## rhombohedral Bi<sub>2</sub>Se<sub>3</sub> (R-3m, no. 166), Fe on the Bi site (Fe<sub>Bi</sub>)
r2SCAN+rVV10 results
d<sub>min</sub>(Fe–Se), q = 0: 2.52 Å
iron displacement from the lattice site in the 0 charge state: 0.15 Å
d<sub>min</sub>(Fe–Se), q = -1: 2.61 Å
iron displacement from the lattice site in the -1 charge state: 0.17 Å